1. GaAlSb₂ (P3m1), neutral Sb-on-Ga antisite defect (Sb_{Ga}), 36-atom supercell: PBEsol average outward breathing displacement of the defect's nearest neighbours 0.252 Å, largest host-atom relaxation distance 0.265 Å
2. ZrGeSi₄N₈ (C2/m), neutral Zr-on-Ge antisite defect (Zr_{Ge}), 56-atom supercell: PBEsol average outward breathing displacement of the defect's nearest neighbours 0.118 Å, largest host-atom relaxation distance 0.143 Å
3. Bi₃SbSe₂Te₄ (Cm), neutral Se vacancy (V_{Se}) (site 2 of 2), 30-atom supercell: r2SCAN+D3(BJ) average outward breathing displacement of the defect's nearest neighbours -0.125 Å, largest host-atom relaxation distance 0.156 Å
4. LiF (Fm-3m), neutral F vacancy, 54-atom cell: r2SCAN average outward breathing displacement of the defect's nearest neighbours 0.036 Å, largest host-atom relaxation distance 0.036 Å
5. In2NP (R3m), neutral N vacancy (site 2 of 2), 32-atom cell: PBE average outward breathing displacement of the defect's nearest neighbours 0.020 Å, largest host-atom relaxation distance 0.227 Å
6. Ti₂Ni₂AlP (R3m), neutral Ti vacancy (V_{Ti}) (10-fold site), 24-atom supercell: PBE average outward breathing displacement of the defect's nearest neighbours -0.032 Å, largest host-atom relaxation distance 0.336 Å
7. 1T-HfSe₂, neutral Se vacancy (V_{Se}), 27-atom supercell: PBE+D3(BJ) average outward breathing displacement of the defect's nearest neighbours 0.309 Å, largest host-atom relaxation distance 0.310 Å
8. LiCu₃Al₄O₈ (C2), neutral O vacancy (V_{O}) (site 1 of 4), 32-atom supercell: PBEsol average outward breathing displacement of the defect's nearest neighbours -0.196 Å, largest host-atom relaxation distance 0.811 Å
9. Hf₃InN₄ (Pm3̄m), neutral Hf vacancy (V_{Hf}), 32-atom supercell: PBE average outward breathing displacement of the defect's nearest neighbours 0.096 Å, largest host-atom relaxation distance 0.176 Å
10. Ti₂TaNbRu₄ (P4/mmm), neutral Ti-on-Nb antisite defect (Ti_{Nb}), 32-atom supercell: PBEsol average outward breathing displacement of the defect's nearest neighbours -0.025 Å, largest host-atom relaxation distance 0.025 Å
11. BaSr₂Ti₂SnO₉ (P3m1), neutral Ti vacancy (V_{Ti}) (site 2 of 2), 30-atom supercell: PBE average outward breathing displacement of the defect's nearest neighbours 0.172 Å, largest host-atom relaxation distance 0.568 Å
12. Cd2SSe (P3m1), neutral S vacancy, 36-atom cell: PBEsol average outward breathing displacement of the defect's nearest neighbours -0.327 Å, largest host-atom relaxation distance 0.879 Å
13. SbSeI (Pnma), neutral Se-on-I antisite defect (Se_{I}), 24-atom supercell: PBE+D3(BJ) average outward breathing displacement of the defect's nearest neighbours -0.179 Å, largest host-atom relaxation distance 0.181 Å
14. Ti₃CN₂ (I4/mmm), neutral C vacancy (V_{C}), 30-atom supercell: PBEsol average outward breathing displacement of the defect's nearest neighbours 0.095 Å, largest host-atom relaxation distance 0.144 Å
15. Li4CaMgSi2 (R3m), neutral Mg vacancy, 32-atom cell: PBEsol average outward breathing displacement of the defect's nearest neighbours -0.165 Å, largest host-atom relaxation distance 1.345 Å
16. Ge3Si3N8 (P-6), neutral Si vacancy, 28-atom cell: r2SCAN average outward breathing displacement of the defect's nearest neighbours 0.132 Å, largest host-atom relaxation distance 0.266 Å
17. ZrSnSe₄ (C2/m), neutral Sn-on-Zr antisite defect (Sn_{Zr}), 36-atom supercell: PBE+D3(BJ) average outward breathing displacement of the defect's nearest neighbours 0.028 Å, largest host-atom relaxation distance 0.114 Å
18. NaCl-type ZrAs, neutral Zr vacancy (V_{Zr}), 32-atom supercell: PBE average outward breathing displacement of the defect's nearest neighbours -0.099 Å, largest host-atom relaxation distance 0.099 Å
19. Mg3ZnN (R-3m), neutral N vacancy, 40-atom cell: PBE average outward breathing displacement of the defect's nearest neighbours 0.048 Å, largest host-atom relaxation distance 0.083 Å
20. cuprite (Cu₂O), neutral Cu vacancy (V_{Cu}), 24-atom supercell: PBEsol average outward breathing displacement of the defect's nearest neighbours -0.157 Å, largest host-atom relaxation distance 0.157 Å
21. TaWMo2S8 (Pmm2), neutral Ta-on-Mo antisite (site 1 of 2), 24-atom cell: r2SCAN+rVV10 average outward breathing displacement of the defect's nearest neighbours 0.025 Å, largest host-atom relaxation distance 0.040 Å
22. In5AlP2As4 (Pm), neutral Al-on-In antisite (site 3 of 5), 24-atom cell: PBE average outward breathing displacement of the defect's nearest neighbours -0.135 Å, largest host-atom relaxation distance 0.154 Å
23. GeSiO₄ (P2₁), neutral O vacancy (V_{O}) (site 4 of 4), 24-atom supercell: PBE average outward breathing displacement of the defect's nearest neighbours -0.278 Å, largest host-atom relaxation distance 0.388 Å
24. HfMoCN (P3m1), neutral N vacancy, 36-atom cell: PBEsol average outward breathing displacement of the defect's nearest neighbours 0.023 Å, largest host-atom relaxation distance 0.030 Å